As measured, SnS (Pnma) has a band gap of 1.08 eV (300 K, optical absorption). According to HSE06, alpha-tin monosulfide in Pnma has a theoretical band gap of 1.18 eV.
At the r2SCAN+rVV10 level, Tb6CoTe2 in Pmc2_1 (no spin) (remark: 4f levels left out) shows a theoretical band gap of 0.00 eV.
According to r²SCAN, Y2HfO5 in Cmcm has a theoretical band gap of 4.74 eV.
According to HSE06, PtGeSe in Pca2_1 has a theoretical band gap of 0.86 eV.
At the HSE06 level, SrLaAlO4 in P212121 shows a theoretical band gap of 5.92 eV.
According to HSE06, Cs3BAsP in Cc has a theoretical band gap of 2.29 eV.
At the HSE06+D3 level, Ge3TeSe2 in P3m1 shows a theoretical band gap of 0.66 eV.
Measurements on RhSbAs (P21/c) find a band gap of 0.4 eV (ceramic, 300 to 500 K, approximate thermal gap, sintered sample, resistivity vs temperature). At the G0W0 with spin-orbit coupling level, RhSbAs in P2_1/c shows a theoretical band gap of 0.74 eV.
In the lab, Sc2O3 (cubic, Ia-3) shows a band gap of 6.0 eV. At the r²SCAN level, Gd2S3-type scandia shows a theoretical band gap of 2.89 eV.
At the r2SCAN+rVV10 level, La7In3N2 in Cmmm shows a theoretical band gap of 0.00 eV.
At the r2SCAN+U level, Li5Fe3As2O10 in P1 shows a theoretical band gap of 2.26 eV.
According to r²SCAN, Pa3Ge in Pm-3m has a theoretical band gap of 0.00 eV.
In experiments on SbAsS3 (amorphous), the optical gap is 1.93 eV (film, 298 K, indirect allowed Tauc fit, as-prepared, optical transmission). According to HSE06+D3, SbAsS3 in Pnma has a theoretical band gap of 1.67 eV.
According to DD-RSH-CAM with spin-orbit coupling, La3YS6 in R-3 has a theoretical band gap of 4.25 eV.
According to r2SCAN+rVV10, Ag3SbSe4 in I-42m has a theoretical band gap of 0.00 eV.
At the HSE06 level, CdBe2Se3 in Fdd2 shows a theoretical band gap of 3.38 eV.